| Crystal | Symmetry | System | Method | Remark | Result |
|---|---|---|---|---|---|
| α-cristobalite SiO2(101) with 4.9 single silanols per nm² | - | band of the antisymmetric C-H stretch of CH3 bonded to N (the higher in wavenumber of 2 such; 5 modes per cell) at the reacting site after the step O-SiMe3* + Sn(NMe2)4 → O-Sn(NMe2)3* + SiMe3(NMe2) (earlier: SiMe3(NMe2) binds at O-H and loses NMe2 as HNMe2), 1.6 nm² cell | GGA-PBEsol | the product may have lower forms | mean length of the stretching bonds 1.103 Å |
| amorphous 5:1:6 indium-gallium-zinc oxide | - | O atom (bonded to 2 In and 2 Zn; 3.65 Å from the defect) at interstitial H (charge -1; as H on metal; nearest metals Zn at 1.7 Å, Zn at 1.9 Å, In at 2.3 Å, Zn at 2.5 Å and Zn at 3.1 Å) | HSE06 on r2SCAN geometries | such values missed their lab check; a learned potential made the glass; usually not the lowest form at this charge; includes a lasting rearrangement of the glass | quadrupole coupling C_Q of ¹⁷O -2.41 MHz |
| ZrSi2 | Cmcm | Re-on-Si substitution (ReSi), most favorable crystallographically distinct site | optB86b-vdW on r2SCAN geometries | not checked against measurements | solution energy (against bulk Re and bulk Si) 2.29 eV |
| beta-Si3N4 | P63/m | Pd-on-Si substitution (PdSi), charge -2, spin 1, about Cs symmetry, nucleus: N with 3 Si at 1.74 to 1.76 Å, 3.0 Å from the atom with the most spin | r2SCAN on HSE06 geometries | - | quadrupole coupling eQVzz/h of ¹⁴N -2.23 MHz; net spin on the atom (in its Voronoi cell) 0.035 electrons |
| amorphous 3:2:1 indium-gallium-zinc oxide | - | O atom (bonded to 3 In and 1 Ga; 3.46 Å from the defect) at interstitial H (charge -1; as H on metal; nearest metals In at 1.8 Å, In at 1.9 Å, In at 2.7 Å, In at 3.0 Å and Zn at 3.2 Å) | LAK on r2SCAN geometries | such values missed their lab check; a learned potential made the glass; usually not the lowest form at this charge | quadrupole coupling C_Q of ¹⁷O 2.28 MHz |
| clean Rh(111) single-crystal surface | - | ordered monolayer of the carboxylic acid C7H6O2 (R-COOH → RCOO* + ½ H2, R = phenyl), packing density 3.22 molecules/nm², 1 per supercell | BEEF-vdW on rev-vdW-DF2 geometries | this kind of calculation missed its lab check; such changes were mostly too negative | change in work function on coating -1.39 eV |
| Ga vacancy near the Si3N4 interface on both polar faces of Al0.25Ga0.75N | - | interface 1, metal-polar (0001) surface of Al0.25Ga0.75N adjoining Si3N4: site 5.8 Å within Al0.25Ga0.75N, bonded to 4 N | HISS | one site in one model; the defect moves or rebonds away from this site; a broken-symmetry spin state; the same calculation in HSE06 missed its lab check | effective correlation energy U (charge +2) -0.19 eV; effective correlation energy U (charge +1) 0.39 eV |
| monoclinic HfO2 | P21/c | Y on Hf's site next to Zr on Hf's site, charge +1, spin 1, about C1 symmetry | PBEsol on HSE06 geometries | - | net spin on all the Hf atoms -0.05 electrons; net spin on all the O atoms 2.06 electrons; net spin on all the Y atoms 0.00 electrons; net spin on all the Zr atoms 0.00 electrons |
| amorphous In-Zn-O with In:Zn = 1:1 | - | O atom (bonded to 4 In; to 3 In and 1 Zn without the defect; 2.44 Å from the defect) at an O vacancy with one H 2.3 Å away (charge -1; as H on metal; the missing O was bonded to 1 In and 3 Zn; the metals nearest to the vacant site are In at 1.5 Å, Zn at 1.7 Å, Zn at 1.9 Å, Zn at 2.4 Å and Zn at 3.4 Å) | r²SCAN | not checked against measurements; a learned potential made the glass; it may ionize in a larger cell; metals trap two of the electrons, and in HSE06 such forms are almost never as stable as charge +1; without the cell's charged background, about 0.2 eV higher per unit of positive charge; with the core hole its sign may differ | initial-state O 1s binding-energy shift (relative to its element's mean in the defect-free film) -0.05 eV; initial-state O 1s binding-energy shift (relative to the same atom without the defect) -0.58 eV |
| (CH3)2NNH2* → CH3N(CH2)NH2* + H* on Ru(0001) already carrying 2.9 × 10¹⁴ PF3/cm² | - | lateral cell area: 1.02 nm² | RPBE//rev-vdW-DF2 | any barrier to entering the layer is left out | energy of the transition state relative to the gas-phase reactant 0.26 eV |
| fluorinated anatase TiO2(101) with 5.2 terminal and 5.2 bridging F per nm², after replacement of 0.9 O per nm² by 2 F each | - | reaction O(surface) + F2(g) → 2 F(surface) + 1/2 O2(g), A = 1.16 nm² per surface cell | RPBE//r2SCAN+rVV10 | not checked against measurements; a rebuilt layer, which a real surface needn't reach | mean reaction energy (from zero up to this coverage) -3.37 eV |
| amorphous 3:1:1 indium-gallium-zinc oxide | - | O atom (neighbours Zn at 1.84 Å (which has 4 O), Zn at 1.89 Å (4 O), In at 2.09 Å (6 O)), pristine, quenched model 5, 1 eV broadening, energies calibrated against the measured ZnO peak | r2SCAN with a full core hole | not checked against measurements; a learned potential made the glass | peak cross-section of the O K-edge absorption (1st of 3 peaks) 1.16 Mb; peak cross-section of the O K-edge absorption (2nd of 3 peaks) 0.48 Mb; peak cross-section of the O K-edge absorption (3rd of 3 peaks) 0.40 Mb |
| 4H-SiC | - | vanadium-on-Si substitution, 4H polytype, charge -1, spin 1, on the quasi-cubic site of Si, about C3v symmetry, nucleus: Si with 4 C at 1.88 to 1.90 Å, 4.39 Å from the atom with the most spin, mean of 3 alike | DD-PBE0 on HSE06 geometries | the isotropic part lacks core polarization | isotropic ²⁹Si hyperfine coupling a -0.89 MHz; axial ²⁹Si hyperfine coupling b (A∥ = a + 2b) -0.17 MHz |
| wurtzite AlN | P63mc | Ga-Si pair (GaAl–SiAl), lowest-energy structure taken separately for each charge | DD-r2SCAN | its two charges lie on unlike sites or axes; not checked against measurements | transition level above valence band (+1/-1) 6.08 eV; pressure coefficient of the transition level's height above the valence band (+1/-1) 24 meV/GPa; pressure coefficient of the transition level's depth below the conduction band (+1/-1) 20 meV/GPa |
| amorphous 2:1:3 indium-gallium-zinc oxide | - | O atom (neighbours Ga at 1.92 Å (which has 4 O), In at 2.19 Å (6 O), In at 2.21 Å (5 O), In at 2.43 Å (6 O); 2.69 Å from the defect) at an O vacancy (charge +2; the missing O was bonded to 3 In and 1 Zn; nearest metals In at 2.2 Å, Zn at 2.4 Å, In at 2.4 Å, In at 2.5 Å and Zn at 2.8 Å), 1 eV broadening applied, energy calibrant: measured ZnO peak | LAK with a full core hole on r2SCAN geometries | such values missed their lab check; a learned potential made the glass | onset of the O K-edge absorption (where the cross-section reaches 0.25 Mb) 531.97 eV; centroid of the O K-edge absorption (over 528 to 548 eV) 538.12 eV; peak energy of the O K-edge absorption (1st of 2 peaks) 533.8 eV; peak energy of the O K-edge absorption (2nd of 2 peaks) 538.5 eV |
| H-terminated Si(110) (apart from the reaction site) | - | band of the symmetric C-H stretch of CH3 bonded to Si (one mode per cell) at the reacting site after the step SiH3CH3(g) → SiH3* + CH3* (at two bonded surface atoms (bare Si and bare Si)), A_cell = 1.3 nm² | GGA-PBEsol | not checked against measurements; the product may have lower forms; rough, from few k-points | infrared intensity (per cell, summed over both in-plane directions) 6.1 km/mol |
| glassy Nb2O5 | - | reaction Nb-O + HBr → Nb-Br + H-O of one molecule with one Nb-O bond, site-averaged over 3 representative bonds | r2SCAN on r2SCAN+rVV10 geometries | the same calculation in r2SCAN+rVV10 missed its lab check on reaction energies; a learned potential made the glass; the search is unsure in glasses with a metal; many such bonds gave no path; at some sites the attacked bond doesn't fully break | reaction energy (from the free gas and the empty glass, negative if favourable) 0.39 eV |
| atomic Ta adsorbed on Al-terminated Al3Ta(110) precovered with 17.2 Al per nm² | - | 1.4 nm² cell | optB88-vdW//rev-vdW-DF2 | the same calculation in rev-vdW-DF2 missed its lab check on clean surfaces; the surface itself rearranges; an adsorbed state may be short-lived | formation energy (against Ta(s)) 2.01 eV; change in adsorption energy from the clean surface (positive if weaker) -0.13 eV |
| F-43m CdTe containing 4.5×10²⁰ cm⁻³ of Na_Cd defects (3.12% of Cd sites) | - | periodic dopant array, charge state q = 0, cell fixed to the undoped r2SCAN+rVV10 lattice, no SOC | LAK on r2SCAN geometries | not checked against measurements | band velocity relative to the undoped band's (corrected for the array's band folding, at the Fermi surface) 0.95; spectral weight kept by the unfolded band (at the Fermi surface) 94 %; share of the band on Na (at the Fermi surface) 0.1 %; share of the band on the replaced atom before doping (at the Fermi surface) 0.5 % |
| monoclinic ZrO2 | - | La-Ta pair (LaZr–TaZr), charge +1, spin 1/2, about C1 symmetry, nucleus: O with 1 Ta at 2.02 Å, 1 Zr at 2.08 Å, 1 O at 2.09 Å and 1 La at 2.40 Å, 2.09 Å from the atom with the most spin | DD-PBE0 on HSE06 geometries | a lower, rearranged state exists | isotropic ¹⁷O hyperfine coupling a -54.2 MHz; axial ¹⁷O hyperfine coupling b (A∥ = a + 2b) -65.2 MHz; quadrupole coupling eQVzz/h of ¹⁷O -5.98 MHz; net spin on the atom (in its Voronoi cell) 0.390 electrons |
| C | Fd-3m | Al-H pair (Al(C)–H(i)), M_tot = 1 μ_B at q = -1, M_tot = 0 μ_B at q = -2 | HSE06 + one-dimensional multiphonon theory | the pair isn't bound at some charges; such values missed their lab check badly, and real capture can be far faster | direct multiphonon capture cross-section at 300 K (electron capture at charge -1) 4.6e-19 cm²; direct multiphonon capture cross-section at 150 K (electron capture at charge -1) 4.9e-20 cm²; direct multiphonon capture cross-section at 450 K (electron capture at charge -1) 1.3e-18 cm²; direct multiphonon capture coefficient at 300 K (electron capture at charge -1) 7.7e-12 cm³/s; activation energy of the capture cross-section near 300 K (electron capture at charge -1) 0.07 eV |
| SiH3SiH2/Si-terminated Mo3Si(110) with an Br precoverage of 7.4 nm⁻² | - | lateral cell area: 1.35 nm² | optB88-vdW//rev-vdW-DF2 | the same calculation in rev-vdW-DF2 missed its lab check on clean surfaces; the layer rearranges into a higher form than its reference, and a lower one may exist; an adsorbed state may be short-lived; an adsorbate has partly split | change in adsorption energy from the clean surface (positive if weaker) 1.86 eV |
| HfO2/Si(001) interface | - | O atom (bonded to 1 B at 1.36 Å and 1 Si at 1.70 Å with an angle of 135°; bonded to the added B; 0.2 Å into the Si from the interface) at a Si dangling bond (backed by two Si and one O) with B in place of the Si (charge 0; 0.9 Å into the Si from the interface) in a stack | PBEsol ΔSCF on HSE06 geometries | atoms' shifts narrowly missed their lab check; one small model of the interface | core-level O 1s binding-energy shift (relative to the same atom without the defect) 0.35 eV; initial-state part of the O 1s shift (relative to the same atom without the defect) 0.45 eV; final-state (screening) part of the O 1s shift (relative to the same atom without the defect) -0.10 eV |
| amorphous In-Ga oxide (In:Ga = 1:2) | - | O atom (bonded to 1 In and 2 Ga; 2.56 Å from the defect) at interstitial H (charge -1; as a hydroxyl; nearest metals Ga at 2.4 Å, Ga at 2.6 Å, In at 2.7 Å, Ga at 2.9 Å and In at 2.9 Å) | r²SCAN | such values missed their lab check; a learned potential made the glass; metals trap two of the electrons, and in HSE06 such forms are almost never as stable as charge +1; includes a lasting rearrangement of the glass | quadrupole coupling C_Q of ¹⁷O 5.75 MHz; field-gradient asymmetry η 0.70 |